Simulation summary

Crystal  Symmetry  Method  Formation energy per atom [eV/atom]
NaLa3I4  P-3m1  DFT-PBEsol  -1.1